Computed values

Calculations on Sn2GaSbS5 [R3m] with r2SCAN+rVV10 (remark: doubtful: it relaxed to a cell whose proportions differ from the given one's by over 8%) yield a calculated E_g^dir of 0.718 eV.